* a (10-12) grain boundary in Ru with C in hole 2 and O for its tight atom: r²SCAN (CP2K, on a learned potential's structure) RA product 0.6342 fΩ m²
* Ru(11$\bar{2}$3) GB with S_i at site 2: LDA (CP2K, on a learned potential's structure) RA product 0.7387 fΩ m²
* a Σ17(410) grain boundary in Ir with Cl in hole 1: LDA (SIESTA, on a learned potential's structure, single-ζ) RA product 0.6757 fΩ m²
* O-doped Mo Σ3(110) twist GB (dopant on the small-volume substitutional site): LDA (SIESTA, unrelaxed, basis: double-ζ polarised) RA product 1.058 fΩ m²
* (10$\bar{1}$1) ruthenium grain boundary modeled in a 4-fold cell containing O interstitials in voids 2 and 3 and a substitutional O atom on the compressed lattice site: LDA (SIESTA, on a learned potential's structure, basis: double-ζ polarised, mesh ang: 28, transmission mesh ang: 130) RA product 0.614 fΩ m²
* Σ3(112) boundary in iridium containing an interstitial boron impurity at site 1: LDA (SIESTA, on a learned potential's structure, basis: double-ζ polarised) RA product 0.503 fΩ m²
* Σ5(210) Rh GB with S_i at site 1: LDA (CP2K, on a learned potential's structure) RA product 0.5903 fΩ m²
* Cu Σ11(113) GB + O_i (site 1, 2× supercell): LDA (CP2K, unrelaxed, minimal basis) RA product 0.5842 fΩ m²
* GB in Ru with boundary plane (10$\bar{1}$5): LDA (SIESTA, unrelaxed, basis: double-ζ polarised) RA product 0.6762 fΩ m²
* Σ13(320) GB of Mo (structure II, one S_Mo each at the loosely and tightly packed sites): LDA (SIESTA, on a learned potential's structure, single-ζ) RA product 1.183 fΩ m²
* Ru(10$\bar{1}$3) GB with C_i at site 1: LDA (SIESTA, on a learned potential's structure, single-ζ) RA product 0.3639 fΩ m²
* a Σ3(111) grain boundary in Cu with S for its roomy atom, in a 2-fold cell: LDA (SIESTA, on a learned potential's structure, single-ζ) RA product 0.8149 fΩ m²
* Σ5(310) Mo GB with C_i at site 1: LDA (SIESTA, unrelaxed, basis: double-ζ polarised, transmission mesh ang: 130) RA product 1.171 fΩ m²
* Σ7 (111) Cu twist grain boundary with V_Cu at the roomy site: LDA (CP2K, on a learned potential's structure) RA product 0.1587 fΩ m²
* Ru (10$\bar{1}$2) grain boundary with C at interstitial site 3 and substitutional S at the tight site: LDA (SIESTA, unrelaxed, basis: double-ζ polarised, transmission mesh ang: 100) RA product 0.7101 fΩ m²
* Σ13(510) Mo grain boundary with S and O at interstitial sites 1 and 2, respectively: LDA (CP2K, on a learned potential's structure) RA product 1.096 fΩ m²
* clean Mo Σ3(111) GB: LDA (CP2K, unrelaxed, minimal basis) RA product 0.4827 fΩ m²
* Σ3 (110) twist boundary in molybdenum with interstitial carbon at position 1 and interstitial sulfur at position 3: r²SCAN (CP2K, on a learned potential's structure) RA product 1.306 fΩ m²
* Σ5(310) W GB with H_i at site 1: LDA (CP2K, on a learned potential's structure) RA product 1.145 fΩ m²
* P-doped Cu Σ19(331) grain boundary (large-volume substitutional site, 2× cell): LDA (SIESTA, unrelaxed, basis: double-ζ polarised, transmission mesh ang: 130) RA product 0.3524 fΩ m²
* Σ19(116) GB of Cu with C_i (site 1) + C_i (site 3) + C_Cu (loose site): LDA (CP2K, on a learned potential's structure) RA product 0.6337 fΩ m²
* Mo Σ17(410) GB (configuration 2) with C interstitials in positions 1 and 2 and O substituting for Mo at the compressed site: LDA (CP2K, unrelaxed, minimal basis) RA product 0.741 fΩ m²